Simulation summary

Task: estimate the PBEsol on r2SCAN geometries result for vacancy-assisted cobalt migration in Rh1 Si1 in Pnma, No. 62 (Rh sublattice, paired with V_Rh, lattice parameters b < a < c).
Answer: magnetic moment of Co (in the lowest state) 0.23 μB